[DFT-r2SCAN] Sc3Hf2N5 [C2/m]: V/N = 11 A^3/atom
[DFT-r2SCAN] PdCdSb [F-43m]: V/N = 22 A^3/atom